First-principles data

| Crystal | System | Method | Remark | Shortest bond length In-P [Å] | Longest bond length In-P [Å] | Bond length In-O (to the adsorbate) [Å] |
|---|---|---|---|---|---|---|
| clean InP(110) slab | surface In atom (bonded to 3 P, and to O of the adsorbate; 0.2 Å below the adsorbate-free surface's top heavy atom) beside the adsorbed product of the step H2O → OH* + H* (H2O dissociates at a bond to H), at a coverage of 0.68/nm² | r2SCAN+rVV10 | the product may have lower forms | 2.52 | 2.66 | 2.01 |